DFT results

ZrO$_2$:Ba (3.12 cat%) in the monoclinic P21/c phase with compensating V_O on 1.56% of sites (ε$_{xx}$ = ε$_{yy}$ = 0% referred to the polar phase's (001) plane, this phase's own lowest-energy orientation, one SQS realization, Zr$_{31}$BaO$_{63}$) was studied in r²SCAN+rVV10, where its mean Ba charge state from Bader partitioning, positive for electron loss equals 1.54 e, its mean Zr charge state from Bader partitioning, positive for electron loss equals 2.67 e and its mean O charge state from Bader partitioning, positive for electron loss equals -1.34 e.